DFT results

With DFT (r2SCAN), we obtain for SnMgN2 in R-3m a relative energy of the chalcopyrite form of -44 meV per atom.